- rhombohedral ordered Ga0.75Al0.25P [R3m, No. 160], +6.75% [1-100]/[11-20] shear strain: PET-OMat-S (machine-learned potential) strain energy Es 15.42 meV per atom, σ_shear 3.538 GPa
- orthorhombic Sr4ZrTi3O12 [Pmmm, No. 47], +1% biaxial (010) strain at constant perpendicular cell length: GGA-PBEsol strain energy Es 2.889 meV per atom, direction-averaged in-plane stress σip (positive for tension) 4.037 GPa
- tetragonal MnCoPd3Ni3 [P-4m2, No. 115], (001) biaxial strain, ε = -2%: CHGNet 0.3.0 (machine-learned potential) strain energy Es 4.241 meV per atom, direction-averaged in-plane stress σip (positive for tension) -2.602 GPa
- tetragonal BaNi2PAs [I4mm, No. 107], +1% biaxial (001) strain at constant perpendicular cell length: PET-MAD-S 1.6 (machine-learned potential) strain energy Es 2.025 meV per atom, direction-averaged in-plane stress σip (positive for tension) 1.653 GPa
- orthorhombic ordered Ge0.5Si0.5O2 [Cmmm, No. 65], (001) biaxial strain, ε = -1%: PET-OMat-S+D3(BJ) (machine-learned potential) strain energy Es 2.404 meV per atom, direction-averaged in-plane stress σip (positive for tension) -4.538 GPa
- hexagonal lanthanum sesquioxide, +3% axial strain in the [11-20] direction: GGA-PBE strain energy Es 4.002 meV per atom, σ (uniaxial, tension positive) 2.557 GPa
- trigonal Cd4SSe2Te [P3m1, No. 156], +2% biaxial (0001) strain at constant perpendicular cell length: Stillinger-Weber (force field) strain energy Es 8.463 meV per atom, direction-averaged in-plane stress σip (positive for tension) 2.301 GPa
- rhombohedral ordered Sc0.6Al0.4N [R-3m, No. 166], +1.5% [1-100]/[0001] shear strain: PET-OMat-S (machine-learned potential) strain energy Es 0.883 meV per atom, σ_shear 1.887 GPa
- trigonal RuCoNiSi6 [P3m1, No. 156], +2% axial strain in the [1-100] direction: SevenNet-l3i5 (machine-learned potential) strain energy Es 0.565 meV per atom, σ (uniaxial, tension positive) 0.605 GPa
- monoclinic W2MoGeSi5 [Cm, No. 8], (001) biaxial strain, ε = +3%: PET-OMAD-S (machine-learned potential) strain energy Es 35.98 meV per atom, direction-averaged in-plane stress σip (positive for tension) 13.19 GPa
- tetragonal RuAl2 [I4/mmm, No. 139], (001) biaxial strain, ε = +0.5%: GGA-PBEsol strain energy Es 0.611 meV per atom, direction-averaged in-plane stress σip (positive for tension) 1.633 GPa
- MgZn3O4 [Amm2], -2.4% uniaxial strain along [010]: rigid-ion Morse (force field) strain energy Es 2.197 meV per atom, σ (uniaxial, tension positive) -2.577 GPa
- tetragonal Fe2CoNi [P4/mmm, No. 123], (100) biaxial strain, ε = +1%: MEAM (force field) strain energy Es 0.533 meV per atom, direction-averaged in-plane stress σip (positive for tension) 0.769 GPa
- GeSi9 [Cm], -2% uniaxial strain along [010]: Tersoff (force field) strain energy Es 3.481 meV per atom, σ (uniaxial, tension positive) -2.723 GPa
- tetragonal K2HgO2 [I4/mmm, No. 139], uniaxially strained by +1% along [110], zero transverse strain: PBE+SOC strain energy Es 0.429 meV per atom, σ (uniaxial, tension positive) 0.598 GPa
- GeSb2SeTe3 [Cm], -2% biaxial strain in the (010) plane: LDA strain energy Es 6.377 meV per atom, direction-averaged in-plane stress σip (positive for tension) -1.860 GPa
- Al2InGaTeSe3, sheet, -2% biaxial strain in its plane: LDA strain energy Es 7.234 meV per atom, average in-plane stress (tensile positive) -1.898 N/m
- monoclinic ordered GaAs0.8Sb0.2 [Cm, No. 8], +1.5% axial strain in the [010] direction: GFN1-xTB (tight binding) strain energy Es 1.255 meV per atom, σ (uniaxial, tension positive) 1.046 GPa
- orthorhombic RuNbO4 [Cmmm, No. 65], uniaxially strained by +2.4% along [010], zero transverse strain: MACE-MPA-0 (machine-learned potential) strain energy Es 6.084 meV per atom, σ (uniaxial, tension positive) 6.928 GPa
- cubic caesium tin bromide, (001) biaxial strain, ε = +0.8%: CHGNet 0.3.0 (machine-learned potential) strain energy Es 0.383 meV per atom, direction-averaged in-plane stress σip (positive for tension) 0.191 GPa
- trigonal ordered GaSe0.75S0.25 [P3m1, No. 156], +2% biaxial (0001) strain at constant perpendicular cell length: SevenNet-0+D3(BJ) (machine-learned potential) strain energy Es 5.768 meV per atom, direction-averaged in-plane stress σip (positive for tension) 1.890 GPa
- Ruddlesden-Popper distrontium stannate [I4/mmm, No. 139], +2% biaxial (100) strain at constant perpendicular cell length: PET-OMAD-S (machine-learned potential) strain energy Es 10.57 meV per atom, direction-averaged in-plane stress σip (positive for tension) 5.439 GPa
- trigonal BaSr2MgGe2O8 [P-3m1, No. 164], (0001) biaxial strain, ε = -1.5%: GGA-PBE strain energy Es 4.011 meV per atom, direction-averaged in-plane stress σip (positive for tension) -3.064 GPa
- Al4As3Sb [Cm], -0.5% biaxial strain in the (010) plane: SevenNet-l3i5+D3(BJ) (machine-learned potential) strain energy Es 0.454 meV per atom, direction-averaged in-plane stress σip (positive for tension) -0.584 GPa